AlN, Hf_Al–Hf_Al, charge -1, spin 1/2, about Cs symmetry, nucleus: Al with 4 N at 1.77 to 1.90 Å, 3.32 Å from the atom with the most spin
functional: DD-PBE0 on HSE06 geometries
²⁷Al quadrupolar coupling constant: -5.10 MHz
spin-up minus spin-down electron count in the atom's Voronoi cell: 0.010 electrons